{"compound": "a 2-atom Mn cluster on bare ZrN(100)", "system": "lowest form found, unreacted with the surface", "method": "RPBE", "remark": "the same calculation in r2SCAN+rVV10 missed its lab check", "energy gain per atom on clustering of isolated adatoms (positive if clustering is favourable) [eV]": 0.33, "single-atom removal energy, referenced to an isolated adatom on the surface [eV]": 0.66, "Eb = (E_slab + n E_atom − E_cluster/slab)/n [eV]": 1.79}
{"compound": "BN", "space_group": "F-43m, No. 216", "system": "Fe-on-B substitution, defect charge -2, spin moment 3 μB, concentration 1·10²⁰ cm⁻³, neglecting scattering by free electrons and holes", "method": "HSE06 (partly with r²SCAN force constants) + T-matrix and Boltzmann transport", "remark": "the same calculation in r2SCAN missed its lab check on dopants that give free carriers; leaves out scattering by the defect's spin or reorientation; from a small supercell, whose images affect the defect strongly", "average inverse relaxation time for phonon-defect scattering at 3 THz (mass term only) [ns⁻¹]": 0.33, "average inverse relaxation time for phonon-defect scattering at 4 THz (mass term only) [ns⁻¹]": 1.2, "average inverse relaxation time for phonon-defect scattering at 6 THz (mass term only) [ns⁻¹]": 11, "average inverse relaxation time for phonon-defect scattering at 8 THz (mass term only) [ns⁻¹]": 100, "average inverse relaxation time for phonon-defect scattering at 12 THz (mass term only) [ns⁻¹]": 170, "average inverse relaxation time for phonon-defect scattering at 16 THz (mass term only) [ns⁻¹]": 71}
{"compound": "HfO2:Na (Pca2₁, 6.25% cation-site substitution, 4.69% of O sites vacant for charge balance)", "system": "σ = 0, Hf30Na2O61 SQS (one configuration), monodomain, direction 1 = longest axis, direction 3 = +P defined from the fluorite structure", "method": "DFT (r2SCAN)", "remark": "not checked against measurements", "piezoelectric constant e31 [C/m²]": 0.60, "piezoelectric constant e32 [C/m²]": -1.09, "piezoelectric constant e15 [C/m²]": 0.28, "piezoelectric constant e24 [C/m²]": 0.84}
{"compound": "otherwise hydrogen-terminated Ge(110) surface", "system": "reaction Si2H5* + H* → SiH2* + SiH4(g) (elimination from an adsorbed fragment; the group's SiH3 leaves with the other site's H) at two bonded surface atoms (Ge-Si2H5 and Ge-H), cell cross-section 1.36 nm² parallel to the surface", "method": "rev-vdW-DF2//r²SCAN+rVV10", "remark": "not checked against measurements", "energy barrier [eV]": 1.96}
{"compound": "a-InGaZnO4 at a low density of 4.75 g/cm³", "system": "metal with a share of the trapped electrons at interstitial H (charge -1; with two electrons trapped on metals)", "method": "LAK ΔSCF on r²SCAN geometries", "remark": "not checked against measurements; a learned potential made the glass; without the cell's charged background, about 0.2 eV higher per unit of positive charge; some sites may ionize in a larger cell; some sites aren't minima in HSE06; some sites include a lasting rearrangement of the glass; most sites are probably less stable than at charge +1", "Zn 2p XPS binding-energy shift from the element's average in the defect-free film (mean over 8 Zn-occupied sites) [eV]": -0.17, "lower end of the range of Zn 2p binding-energy shifts ΔEb at 8 Zn sites (zero at the Zn mean of the film without defects) [eV]": -0.44, "Zn 2p BE shift vs. the defect-free film's Zn mean (highest of 8 sites occupied by Zn) [eV]": 0.18}
{"compound": "beta-SiC", "system": "Ir-on-Si substitution, 3C polytype, charge 0, spin 1/2, about Cs symmetry, nucleus: C with 4 Si at 1.88 to 1.89 Å, 4.77 Å from the atom with the most spin, mean of 2 alike, the 4th highest in isotropic coupling's size of 4 such", "method": "PBEsol on HSE06 geometries", "remark": "probably depends on the cell's size", "isotropic ¹³C hyperfine coupling constant [MHz]": 10.3, "dipolar ¹³C hyperfine coupling constant T (A∥ = a_iso + 2T) [MHz]": 0.49, "net spin within the atom's Voronoi cell [electrons]": 0.007}
{"compound": "a-As2Se3", "system": "one CO2 molecule, energetically preferred site in one glass model, centered 2.37 Å from the nearest atom of the unperturbed network, closest approach O–As at 2.97 Å", "method": "rev-vdW-DF2 on r²SCAN+rVV10 geometries", "remark": "not checked against measurements; a learned potential made the glass", "solution energy (relative to the free gas, negative if bound) [eV]": 0.03}
{"compound": "zinc blende GaAs", "system": "vacancy-H pair (V(Ga)–H(i)), charge -2, C3v symmetry, local vibrational mode: the 2nd highest of 2, a bend or wag of H across its bond to As, 2-fold degenerate", "method": "DFT (r2SCAN)", "Δω_harm (H→D at the defect) [cm^-1]": -146.2, "ratio of harmonic wavenumbers before and after replacing the H atom in the defect with deuterium": 1.382}
{"compound": "oxidation of the Al–Sb bond in the AlSb cluster model AlCl2(H2O)-SbH2 by Br2 in aqueous solution", "system": "3 extra explicit waters, c(etchant) = 1 mol/L, oxidation in one step", "method": "ωB97M-V/SMD//B3LYP-D4", "remark": "this method missed its lab check; rough, as its top isn't a saddle; the metal has fewer neighbors than in many solids, so may react far more easily than its film; the metal may hold too few waters; ωB97M-V's barriers on metals are below measured ones", "electronic part (gas phase) of the Gibbs activation barrier at 25 °C [kJ/mol]": -72.0, "continuum solvation contribution to the Gibbs energy of activation at 25 °C [kJ/mol]": 11.4, "zero-point energy contribution to the Gibbs free energy of activation at 25 °C [kJ/mol]": 8.1, "thermal contribution to the activation enthalpy (excluding zero-point energy) at 25 °C [kJ/mol]": -2.4, "activation entropy term −TΔS‡ at 25 °C [kJ/mol]": 62.7}
{"compound": "cleavage of CH2C(C)CH2* into CH2C(C)CH* + H* on a D0₂₃ ZrAl3(110) slab terminated by Al", "method": "r²SCAN+rVV10//rev-vdW-DF2", "remark": "not checked against measurements", "energy of reaction with all species adsorbed separately [eV]": 0.11}
{"compound": "bare (0001)-oriented β-Si3N4 surface", "system": "surface Si atom (bonded to H and 3 N; 0.3 Å below the adsorbate-free surface's top heavy atom) beside intact adsorbed SiHMe3, adsorption density 0.67 nm⁻²", "method": "r²SCAN+rVV10", "remark": "the surface is metastable, as it has a lower form; at best metastable, as a reacted form is lower", "bond distance R(Si–H) [Å]": 1.60, "shortest Si-N bond distance [Å]": 1.62, "longest Si–N bond length [Å]": 1.79}
{"compound": "zinc blende ZnS", "system": "Ge-on-S substitution", "method": "hybrid DFT (HSE06)", "remark": "the host's gap may be too narrow", "(+/0) level relative to the valence band maximum [eV]": 1.31, "donor ionization energy (+/0) [eV]": 2.07, "acceptor ionization energy (0/-) [eV]": 2.02, "(0/-) level's depth below the conduction band minimum [eV]": 1.36, "(-/2-) level relative to the valence band maximum [eV]": 2.72, "(-/2-) level's depth below the conduction band minimum [eV]": 0.65}
{"compound": "Au", "space_group": "Fm-3m, No. 225", "system": "substitutional Al (Au site) at the 1/2⟨110⟩ dislocation of 60° character, dislocation with b = 1/2⟨110⟩ lying along ⟨110⟩ in the (111) slip plane, defect–image distance 8.7 Å along the line", "method": "RPBE on PBEsol geometries", "remark": "the same calculation in r2SCAN missed its lab check in other metals", "segregation energy to the dislocation, sign chosen so that positive means attraction [eV]": 0.13}
{"compound": "w-AlN", "system": "Ga-vacancy pair (Ga(Al)–V(N)), spin magnetic moments of 0 and 1 μB in charge states +1 and 0, respectively", "method": "hybrid DFT (HSE06)", "remark": "such values missed their lab check", "0 K emission peak width (FWHM) for capture of a CBM electron by the +1 charge state [eV]": 0.49, "0 K emission peak width (FWHM) for capture of a VBM hole by the 0 charge state [eV]": 0.51}
{"compound": "amorphous Ga-Zn oxide (Ga:Zn = 2:1)", "system": "O atom (bonded to 2 Ga and 1 Zn; 3.06 Å from the defect) at an O vacancy (charge +2; the missing O was bonded to 2 Ga and 1 Zn; nearest metals Zn at 2.2 Å, Ga at 2.7 Å, Ga at 3.3 Å, Ga at 3.5 Å and Zn at 3.5 Å)", "method": "HSE06 on r²SCAN geometries", "remark": "such values missed their lab check; a learned potential made the glass", "¹⁷O NMR quadrupolar coupling parameter C_Q [MHz]": 4.84}
{"compound": "alpha-quartz SiO2", "system": "P-H pair (P(Si)–H(i)), net magnetization 1 μB (q = -1), 0 μB (q = -2), metastable geometry for q = -1", "method": "hybrid DFT (HSE06)", "remark": "one charge is never the lowest (negative U); the pair isn't bound at some charges", "ΔQ in the one-dimensional configuration coordinate diagram (-1/-2) [amu^½ Å]": 4.02, "largest atomic displacement between the -1 and -2 charge states [Å]": 0.40}